We ran r2SCAN on ordered Mo3Ga0.5Al0.5 in Pm-3 and found that its imaginary part of the dielectric constant due to interband transitions at 3 eV is 26 and its imaginary part of the dielectric constant due to interband transitions at 5 eV is 12. When Ba6Ge2O in P21/c is calculated with r2SCAN, the magnetization M is 0.0 Bohr magnetons per atom. We ran r2SCAN on Ti2Co3Si2 in R3m and found that its imaginary part of the dielectric constant due to interband transitions at 3 eV is 24 and its imaginary part of the dielectric constant due to interband transitions at 5 eV is 11. When C18H14N4 in P-1 is calculated with r2SCAN+rVV10, the per-atom electron population of the occupied C(2p) states is 2.7, the normalized first moment of the occupied C 2p projected density of states about the VBM is -5.16 eV, the per-atom electron population of the occupied H(1s) states is 0.7, the normalized first moment of the occupied H 1s projected density of states about the VBM is -5.94 eV, the per-atom electron population of the occupied N(2p) states is 3.5 and the normalized first moment of the occupied N 2p projected density of states about the VBM is -3.87 eV. When PdAl in P213 is calculated with r2SCAN, the reflectance at 450 nm is 44 %, the reflectance at 550 nm is 47 %, the reflectance at 633 nm is 56 % and the reflectance at 650 nm is 56 %. When V3Au in Cmmm is calculated with r2SCAN, the V–V nearest-neighbor distance is 2.55 angstrom and the Au–Au nearest-neighbor distance is 2.68 angstrom. When MgMnPt2 in Cmmm is calculated with r2SCAN, the partial DOS of Mn 3d states at E_F per eV and Mn atom is 0.21 and the partial DOS of Pt 5d states at E_F per eV and Pt atom is 0.14. When FrMgCoF6 in Imma is calculated with HSE06, the calculated lowest direct bandgap is 4.18 eV and the calculated band gap in the presence of spin-orbit coupling is 4.11 eV. When HfSe in P-6m2 is calculated with r2SCAN, the per-atom electron population of the occupied Hf(5d) states is 3.2, the centre of gravity of the occupied Hf 5d states with respect to the Fermi energy is -3.49 eV, the per-atom electron population of the occupied Se(4p) states is 4.4 and the centre of gravity of the occupied Se 4p states with respect to the Fermi energy is -5.67 eV. We ran r2SCAN on PtIn in C2/m and found that its C44 is 54.1 GPa, its C55 is 47.6 GPa, its C66 is 52.6 GPa, its C15 is 13.9 GPa, its C25 is 6.7 GPa and its C35 is 5.4 GPa. When Pd8CuZn2 in C2/m is calculated with r2SCAN, the partial DOS of Pd 4d states at E_F per eV and Pd atom is 0.85, the partial DOS of Cu 3d states at E_F per eV and Cu atom is 0.23 and the partial DOS of Zn 3d states at E_F per eV and Zn atom is 0.008. We ran r2SCAN+rVV10 on tantalum trisulphide in C2/m and found that its B_0 is 41 GPa. When TiMn4Pt15 in P4/mmm is calculated with r2SCAN, the Drude plasma frequency is 4.25 eV, the Fermi-surface rms average of v_F is 3.80 ×10⁵ m/s, the ρλ is 11.7 ×10⁻¹⁶ Ω m², the min. plasma freq. is 3.82 eV, the largest principal plasma frequency is 4.46 eV and the ρ × λ (best axis) is 10.7 ×10⁻¹⁶ Ω m². We ran r2SCAN on ScHfIn6 in P4/mmm and found that its reflectance at 450 nm is 59 %, its reflectance at 550 nm is 65 %, its reflectance at 633 nm is 65 % and its reflectance at 650 nm is 65 %. When ScRuRhIn in Pmmm is calculated with r2SCAN, the average imaginary part of the interband relative permittivity (800–2500 nm) is 22. We ran r2SCAN on CsRbAlF6 in P3m1 and found that its spectral width of the hyperbolic regime is 0.08 eV and its average imaginary part of the interband relative permittivity (800–2500 nm) is 2.2.